DFT results

H-covered Si(100)-(2×1) at 1 ML (one H per dimer atom), reaction Si-H* + Fe(iPr-amd)2 → Si-Fe(iPr-amd)* + HiPr-amd (ligand exchange on a hydrogen-ended surface; iPr-amd = N,N'-diisopropylacetamidinato), surface supercell of 1.18 nm² / r2SCAN+rVV10 (remark: not checked against measurements) / E_ads before reaction (negative = bound): -0.88 eV / reaction energy from separated reactants to separated products: 0.45 eV / reaction energy ΔE, separated reactants → separated products, at the most favorable site found: 0.26 eV / product-complex energy relative to the separated reactants (products adsorbed, not yet desorbed): -1.07 eV / energy needed to release the adsorbed product into the gas phase: 1.52 eV
SiO2(101) (α-cristobalite, 4.9 single silanols/nm²), reaction In-O-H* + TiCl4 → In-O-TiCl3* + HCl (next cycle's ligand exchange; following O-H* + InMe3 → O-InMe2* + CH4 and then O-InMe2* + H2O → O-InMe(OH)* + CH4 and then O-InMe(OH)* + H2O → O-In(OH)2* + CH4; the grafted In is bonded to one O and one OH of the surface), simulation cell of area 1.63 nm² / HSE06-D3(BJ)//r2SCAN+rVV10 (remark: not checked against measurements; the starting surface has a lower form) / adsorption energy E_ads of the reactant (negative = exothermic): -1.60 eV / ΔE_rxn (separated reactants → separated products, best site found): -0.68 eV
otherwise H-covered Ge(110), reaction SbCl3(g) → SbCl2* + Cl* (dissociative adsorption) at two bonded surface atoms (bare Ge and bare Ge), 1.36 nm² cell / r2SCAN+rVV10 (remark: not checked against measurements) / E_ads before reaction (negative = bound): -0.57 eV / overall reaction energy, from the separated reactants to the product: -2.04 eV
bare α-Al2O3(0001), reaction GaEt3 → GaEt2* + Et* (dissociative adsorption), 1.37 nm² cell / rev-vdW-DF2//r2SCAN+rVV10 (remark: not checked against measurements) / adsorption energy E_ads of the reactant (negative = exothermic): -1.85 eV / ΔE from reactants at infinite separation to product: -2.15 eV / reaction energy from the separated reactants to the product, at the best site found: -2.32 eV
Ge(001)-(2×1):H surface, apart from the reacting sites, reaction SiH3Cl(g) → SiH2Cl* + H* (dissociative adsorption; SiH2Cl goes to the Ge atom and H to the Sn atom) at the two atoms of one dimer (bare Ge and bare Sn), surface supercell of 2.56 nm² / r2SCAN+rVV10 (remark: not checked against measurements) / E_ads before reaction (negative = bound): -0.45 eV / overall reaction energy, from the separated reactants to the product: -1.39 eV
hydroxylated rutile SnO2(110) with 4.7 terminal and 4.7 bridging OH groups per nm², reaction O-H* + ZnMe2 → O-ZnMe* + CH4 (first ligand exchange), surface supercell of 1.29 nm² / rev-vdW-DF2//r2SCAN+rVV10 (remark: not checked against measurements; sensitive to the slab's thickness) / E_ads before reaction (negative = bound): -0.31 eV / reaction energy from separated reactants to separated products: -1.41 eV / product-complex energy relative to the separated reactants (products adsorbed, not yet desorbed): -1.51 eV / energy needed to release the adsorbed product into the gas phase: 0.10 eV
a-Si3N4 (NH2 areal density = 4.3 nm⁻², NH areal density = 4.3 nm⁻²), etch step (*N)3Si(NH2) + HF(g) → (*N)3SiF + NH3(g) (HF replacing NH2, with a neighbouring group of the surface as the proton's relay), initial coordination shell of the reacting Si: 4 N at 1.73, 1.73, 1.79 and 1.79 Å, scissile bond 1.73 Å, supercell area 1.16 nm² / HSE06-D3(BJ)//r2SCAN+rVV10 (remark: not checked against measurements; one patch of a glass that a learned potential made; one site of one small amorphous model; the surface is metastable, as it has a lower form) / adsorption energy E_ads before reaction (negative = exothermic): -0.94 eV
MgO (100) surface, no adsorbates, ligand transfer O* + POCl3 → O-POCl2* + Cl*, which hands Cl to a top Mg atom (originally bonded to 5 O), cell area 1.41 nm² / r2SCAN+rVV10 (remark: not checked against measurements; a surface atom is also pulled from its site) / E_ads before reaction (negative = bound): -1.31 eV